formula	system	functional	remark	result
amorphous SiO2 with 4.1 OH/nm²	band of the C-C stretch of CH bonded to two C and Hf (2 modes per cell) at the reacting site after the step O-H* + (O)2Hf(C5H5)(NMe2)* → (O)3Hf(C5H5)* + HNMe2 (earlier: HfCp(NMe2)3 binds at O-H and loses NMe2 as HNMe2, then the grafted group loses NMe2 as HNMe2 to another O-H), 1.5 nm² cell	DFT (PBEsol)	such values missed their lab check in r2SCAN+rVV10; one small patch, and a learned potential made the glass; the product may have lower forms	ω_harm (intensity-weighted mean) 1373 1/cm
bare monoclinic HfO2(-111)	band of the antisymmetric Hf-O stretch of O bonded to three Hf (mixed with the skeletal bend at Hf bonded to seven O; one mode per cell) at the reacting site before the step HfCl3* → HfCl2* + Cl* (earlier: HfCl4 dissociates at its bond to Cl), 1.3 nm² cell	rev-vdW-DF2	such values missed their lab check in r2SCAN+rVV10	ν̃_harm 684 1/cm
Si(100)-(2×1) surface made up of H–Si–Si–OH dimers with all OH groups on one side of the row	band of the bend of OH bonded to Si (mixed with the Si-O stretch of OH bonded to Si; motion of the slab's own bonds; 4 modes per cell), 1.2 nm² cell	r²SCAN+rVV10	-	ω_harm (intensity-weighted mean) 915 1/cm; harmonic wavenumber with deuterium substituted for hydrogen 669 1/cm